We ran r2SCAN on orthorhombic Y2Rh2In intermetallic (Immm) and found that its calculated band gap is 0.0 eV. When the (10-10) surface of Ca3AgGa3Sn2 (P-62m) (18.8 Å film) is calculated with r2SCAN, the calculated band gap is 0.0 eV. We ran evGW0@r²SCAN on trigonal scandium gallium fluoride Sc2GaF9 (P-3m1) and found that its calculated band gap is 11.6 eV. When a (110) slab of tetragonal NiAl5 intermetallic (P4/mmm) (9.9 Å thin film) is calculated with HSE06, the calculated band gap is 0.0 eV.